Formula & Symmetry & System & Theory & Remark & Result & experiment \\
\hline
Hf3Ru4Sb & R-3m & - & SevenNet-0 (machine-learned potential) & - & volume 17.0 Å³ per atom & - \\
ZrTaSe2Te2 & P-3m1 & - & HSE06+D3(BJ) & - & calculated E_g 0.00 eV & - \\
AlAsSiS & P3m1 & - & PBEsol+D3(BJ) & - & harmonic mean of the directional hole effective masses 0.348 m_0; G_H 25.10 GPa; Young's modulus E in the Hill approximation 62.82 GPa; C11 132.1 GPa; C12 30.83 GPa & - \\
Nb2MnPd9 & P4/mmm & - & PBEsol+SOC & - & density of states within about 0.4 eV of the Fermi energy 0.638 states/eV per atom; maximum site-projected spin moment 4.089 μ_B; max. abs. orbital moment on a single atom 0.012 μ_B & - \\
FePt2Co & Pmmm & - & r2SCAN & - & total magnetic moment per atom 1.52 μB per atom & - \\
Ni2Pd2Au3In2 & P1 & P1 order & r2SCAN & - & ΔE_f -0.20 eV atom⁻¹ & - \\
AgAl7 & Fm-3m & - & PBEsol & - & volume 16.2 Å³ per atom & - \\
AsNi2GaO6 & R3 & - & r2SCAN & - & mass density 6.239 g/cm³; ⟨d_NN⟩ 1.892 Å; lattice parameter a 4.987 Å; cell parameter along the c axis 13.27 Å; As-site bond length averaged over the 6 nearest neighbours 1.865 Å & - \\
Zn2SnGeO6 & R3 & - & rigid-ion Morse (force field) & - & G_H 108.9 GPa; Young's modulus E in the Hill approximation 278.5 GPa; C11 362.2 GPa; C12 133.1 GPa; C13 133.7 GPa; C33 363.9 GPa & - \\
La2Ir3CuZn4 & P-4m2 & fixed La2Ir3CuAl4 cell & r2SCAN & - & density of states within about 0.2 eV of the Fermi energy 0.387 states/eV per atom & - \\
Pb2Ti4O9F2 & C2/m & under biaxial strain of +2% in the (010) plane & PBE0 & - & calculated min. direct gap 4.763 eV & - \\
Na2O & P63/mmc & - & r2SCAN & - & ΔE_f -1.18 eV atom⁻¹ & Na2O (Fm-3m): formation enthalpy -414.22 kJ/mol (298.15 K) \\
VMn4Mo5 & P4/mmm & - & LDA & doubtful: it includes the strain energy of another functional's geometry & ΔE_f 0.09 eV atom⁻¹ & - \\
Cd3Hg5O8 & P1 & pressure: 2 GPa & r2SCAN+D3(BJ) & doubtful & harmonic mean of the directional hole effective masses 1.350 m_0 & - \\
C12H24MnN6O2S4 & P2_1/c & pressure: 4 GPa & r2SCAN+rVV10 & - & total magnetic moment per atom 0.10 μB per atom & - \\
NiAgCu6 & Pmm2 & under biaxial strain of +2% in the (010) plane & r2SCAN & - & lattice parameter a 2.666 Å; lattice constant b 8.283 Å; cell parameter along the c axis 4.492 Å; mass density 9.173 g/cm³; ⟨d_NN⟩ 2.512 Å; minimum first-shell distance around Ni 2.467 Å & - \\
HfZrTaO6 & I4mm & - & MACE-MPA-0 (machine-learned potential) & - & G_H 87.86 GPa; Young's modulus E in the Hill approximation 237.3 GPa; C11 384.2 GPa; C12 295.3 GPa; C13 118.6 GPa; C33 550.9 GPa & - \\
ZnLuAlTe4 & I-4 & - & BEEF-vdW & - & ΔE_f -0.64 eV atom⁻¹ & - \\
HfZrVSe6 & R3 & - & rVV10 & - & ΔE_f -1.03 eV atom⁻¹ & - \\
Ru3Ni & Imm2 & - & HSE03 & - & calculated E_g 0.00 eV & - \\
Ba2DyBiO6 & Fm-3m & pressure: 4 GPa & PBEsol & - & lattice parameter a 8.502 Å; mass density 8.020 g/cm³; ⟨d_NN⟩ 2.289 Å & Ba2DyBiO6 (ordered perovskite, Fm-3m) at ambient pressure: a = 8.583 Å \\
YGaPbSi & P4/mmm & - & SevenNet-l3i5 (machine-learned potential) & - & ΔE_f -0.33 eV atom⁻¹ & - \\
RuCoPt2Al6 & P3m1 & - & PBEsol & - & density of states within about 0.2 eV of the Fermi energy 0.571 states/eV per atom; G_H 69.87 GPa; Young's modulus E in the Hill approximation 182.9 GPa; C11 245.6 GPa; C12 112.2 GPa; C13 108.3 GPa & - \\
Au3Pd & I4/mmm & - & LDA & - & volume 16.0 Å³ per atom & - \\